With DFT (PBE), we obtain for Sr2ZrTiO6 (P4/mcc) an E_form of -3.18 eV/atom.

Calculations on NaBr (Fm-3m) (cell parameters taken from AgBr) with r2SCAN+D3(BJ) yield an electron band mass of 0.32 m0.